DFT results

Formula & System & Theory & Remark & Result \\
\hline
amorphous InGaZnO4 of low density (5.53 g/cm³) & hydroxyl's O at interstitial H (charge -1; with two electrons trapped on metals) & HSE06 ΔSCF on r2SCAN geometries & a learned potential made the glass; some sites may ionize in a larger cell; some sites aren't minima in HSE06; most sites include a lasting rearrangement of the glass; most sites are probably less stable than at charge +1 & 1σ of the O 1s CLS (N = 32 sites) 0.65 eV \\
amorphous Ga-Zn-O with Ga:Zn = 1:1 & O atom (of those within 4 Å) whose 1s level changes most at an O vacancy (charge +2) & HSE06 ΔSCF on r2SCAN geometries & not checked against measurements; a learned potential made the glass; some sites include a lasting rearrangement of the glass & 1σ of the O 1s CLS (N = 8 sites) 0.77 eV \\